r²SCAN gives Al3Mn4Hf2C3 (C2/c, No. 15) a formation energy of -0.43 eV atom⁻¹. r2SCAN+rVV10 gives BeRb4As2 (R-3m, No. 166) a formation energy of -0.53 eV atom⁻¹.